1. PuZnKO5 (#15): r2SCAN energy offset ΔE to the next same-spin valence band 0.10 eV
2. RbLiNp2S4 (Cmcm): r2SCAN energy offset ΔE to the next same-spin valence band 0.26 eV
3. Mn3CrSn2(PO4)6 (P1): r2SCAN+U energy offset ΔE to the next same-spin valence band 0.05 eV
4. weberite-type FeZnAg2F7: r2SCAN+U energy offset ΔE to the next same-spin valence band 0.00 eV
5. SnFeAc2O6 (#14): r2SCAN+U energy offset ΔE to the next same-spin valence band 1.03 eV
6. Ni2O4B (#62): r2SCAN+U energy offset ΔE to the next same-spin valence band 0.00 eV
7. Mo2K3Cl9 (#176): r2SCAN+U+rVV10 energy offset ΔE to the next same-spin valence band 0.00 eV
8. Pu3TeBr7 (#156): r2SCAN+rVV10 energy offset ΔE to the next same-spin valence band 0.00 eV, energy spacing ΔE between the α- and β-spin valence-band tops 0.87 eV
9. Cs2LiNiF6 (C2/m): r2SCAN+U energy offset ΔE to the next same-spin valence band 0.97 eV, energy spacing ΔE between the α- and β-spin valence-band tops 0.88 eV
10. VAlSr2O5 (#46): r2SCAN+U energy offset ΔE to the next same-spin valence band 0.02 eV
11. Li3Ce3PaSe8 (R-3m): r2SCAN+rVV10 energy offset ΔE to the next same-spin valence band 0.27 eV, energy spacing ΔE between the α- and β-spin valence-band tops 1.69 eV
12. PuEr2Cs3S6 (#12): r2SCAN+rVV10 energy offset ΔE to the next same-spin valence band 0.00 eV, energy spacing ΔE between the α- and β-spin valence-band tops 1.43 eV
13. PuRb3F7 (#8): r2SCAN energy offset ΔE to the next same-spin valence band 0.00 eV, energy spacing ΔE between the α- and β-spin valence-band tops 1.89 eV
14. V2Mn2BaO8 (#142): r2SCAN+U energy offset ΔE to the next same-spin valence band 0.00 eV
15. GaCuAc2O6 (#123): r2SCAN energy offset ΔE to the next same-spin valence band 0.08 eV
16. ordered Cs1.5Rb0.5OsO4 (#164): r2SCAN energy offset ΔE to the next same-spin valence band 0.00 eV
17. C7H10CuO10 (#2): r2SCAN+rVV10 energy offset ΔE to the next same-spin valence band 0.39 eV, energy spacing ΔE between the α- and β-spin valence-band tops 0.26 eV
18. Ba4MnTaO8 (Cmmm): r2SCAN+U energy offset ΔE to the next same-spin valence band 1.11 eV
19. MoAlSc2O6 (#146): r2SCAN+U energy offset ΔE to the next same-spin valence band 0.04 eV
20. PbCoSe2O6 (#33): r2SCAN+U energy offset ΔE to the next same-spin valence band 0.10 eV
21. Sr2TaVO6 (I4/m): r2SCAN+U energy offset ΔE to the next same-spin valence band 0.00 eV
22. Cr(SO4)F (C2/c): r2SCAN+U energy offset ΔE to the next same-spin valence band 0.15 eV
23. C15H17ClCuN2O2 (#2): r2SCAN+rVV10 energy offset ΔE to the next same-spin valence band 0.01 eV
24. VCaCs2Br6 (#166): r2SCAN+U+rVV10 energy offset ΔE to the next same-spin valence band 0.00 eV